PBEsol gives MgHg2O3 (Cmc21, orthorhombic) a frequency of the lowest Γ-point optical mode (negative values denote imaginary frequencies) of 32.32 cm^-1.

rev-vdW-DF2 gives HfVSn2S8 (P3m1) (+0.5% biaxial strain in the (0001) plane) a V/N of 21.5 Å³ per atom.

HSE06+D3 gives Ga2In4Te3Se3 (P3m1, trigonal) (+2.4% biaxial (0001) strain at constant perpendicular cell length) an average nearest-neighbor distance of 2.679 Å, a min. In–1NN distance of 2.623 Å and a d_max from In to its first coordination shell of 2.809 Å.

r2SCAN+D3(BJ) gives Hf3S4SeTe (P3m1) (-0.8% biaxial strain in the (0001) plane) a cell parameter a of 3.653 Å, a unit-cell parameter c of 18.39 Å, a crystal density of 6.800 g/cc, an average nearest-neighbor distance of 2.594 Å, a min. Te–1NN distance of 2.858 Å and a d_max from Te to its first coordination shell of 2.858 Å.